Formula; Space group; System; Method; Remark; Result; lab value
Ti7NiSi8; Pm, No. 6; -0.75% (001) biaxial strain; DFT-PBEsol; -; volume 14.1 Å³ per atom; -
TiWAl6; P4/mmm; -1.6% biaxial strain in the (001) plane; DFT-PBE; without LO-TO splitting; top optical phonon 387 cm⁻¹; -
Fe2CoNiB4; Pm, No. 6; +1% (010) biaxial strain; DFT-PBEsol; -; net moment 0.15 μB per atom; -
PdCuSn8; C222, No. 21; uniaxially strained by +2.4% along [100], zero transverse strain; MACE-MPA-0 (machine-learned potential); -; "energy relative to the unstrained cell 3.141 meV/atom; uniaxial stress, positive in tension 1.647 GPa"; -
Mo2SSeTe2; P3m1; -; r²SCAN+rVV10; -; volume 22.4 Å³ per atom; -
Sc2InAlO6; R3, No. 146; -; DFT (LDA); doubtful; hole mass (harmonic mean over directions) 1.734 m_e; -
WTiCGe; R3m, No. 160; -; PET-MAD-S 1.6 (machine-learned potential); -; energy of formation -0.43 eV per atom; -
AlAg; Pm-3m, No. 221; -; SCAN; -; "density of states within about 0.2 eV of the Fermi level 0.412 states/eV per atom; mean Fermi velocity 8.629 10⁵ m/s"; -
BaSe3; P-421m, No. 113; -; DFT-PBEsol; doubtful; "mean electronic relative permittivity 9.524; long-wavelength refractive index (mean over directions) 3.086"; -
ScNiP; F-43m; -; DFT-PBEsol; -; "density 5.046 g/cm³; mean distance to the nearest neighbour 2.432 Å; lattice constant a 5.617 Å; mean distance from the P site to its 4 nearest neighbours 2.432 Å"; -
TiAl2; Cmmm; +0.75% uniaxial strain along [001]; DFT-PBE; -; lowest optical phonon at the zone centre (negative if imaginary) 215.8 cm⁻¹; -
HgTe; P63/mmc, No. 194; -; DFT-PBE; doubtful; "lattice constant a 4.868 Å; lattice constant c 7.370 Å"; -
AsFeO3; R3m, No. 160; shear strain of +6.75% between the [1-100] and [0001] directions; DFT (LDA); -; calculated band gap 0.96 eV; -
Cu4SnP10; R3m, No. 160; -; MACE-MPA-0 (machine-learned potential); -; volume 18.2 Å³ per atom; -
NbPBr; P-6m2; -1.5% biaxial strain in the (0001) plane; PBE+D3(BJ); -; strain normal to the (0001) plane 0.807 %; -
ordered Mg0.5Zn0.5O; P3m1, No. 156; -; DFT-PBEsol; -; "shear modulus (Hill average) 43.16 GPa; Young's modulus (Hill average) 116.8 GPa; energy relative to the Pmn21 structure 0.23 meV/atom"; -
CrTiCN; R3m, No. 160; -; DFT-PBE; -; volume 9.3 Å³ per atom; -
chalcopyrite AgAlS2; -; -; HSE06@PBE; -; calculated smallest direct gap 3.042 eV; band gap 3.13 eV (chalcopyrite)
InCrBr3; P21/c, No. 14; -0.5% (001) biaxial strain; DFT (LDA); -; net moment 0.80 μB per atom; -
In2AlAs2Sb; I-4m2, No. 119; -; PW91; without LO-TO splitting; top optical phonon 322 cm⁻¹; -
TaPO5; C2/c, No. 15; using the VPO5 cell parameters; LAK; doubtful; hole mass (harmonic mean over directions) 1.356 m_e; -
MgTiO3; R-3; on the lattice of MgSnO3; DFT-HSE06; -; calculated smallest direct gap 5.077 eV; unstrained MgTiO3 (R-3): band gap 3.7 eV (298 K)
Li2TaNbO6; R3; -; GLLB-SC; -; hole mass (harmonic mean over directions) 2.615 m_e; -
BaEuZr2O6; P4/mmm, No. 123; -; DFT-PBEsol; -; net moment 0.70 μB per atom; -
IrAsI; -; sheet, +3% biaxial strain in its plane; DFT (LDA); doubtful; work function 4.39 eV; -
AlP; R-3m; -; PET-MAD-S 1.6+D3(BJ) (machine-learned potential); -; volume 21.0 Å³ per atom; -
W3MoSe4Te4; Pmm2, No. 25; -; PET-MAD-S 1.6+D3(BJ) (machine-learned potential); -; "shear modulus (Hill average) 22.85 GPa; Young's modulus (Hill average) 56.51 GPa; Poisson's ratio (Hill average) 0.237"; -
Mg2SiO4; I4/mmm, No. 139; pressurized to 5 GPa; PBE+D3(BJ); -; calculated smallest direct gap 4.677 eV; Mg2SiO4 (forsterite, Pnma) at ambient pressure: band gap 8.7 eV (300 K, normal-incidence specular reflectance)
SrTi3O6; P4/mmm, No. 123; -; DFT-HSE06; -; net moment 0.20 μB per atom; -
ScInN2; Cm; -; PET-OMat-S (machine-learned potential); -; lowest optical phonon at the zone centre (negative if imaginary) 104.0 cm⁻¹; -
1T-HfSe2; -; -; GW (G0W0 from LDA); -; calculated band gap 0.80 eV; band gap 1.1 eV
TaNbN2; Pmm2; Pmm2 order with 17% unlike pairs; DFT (LDA); -; volume 10.5 Å³ per atom; -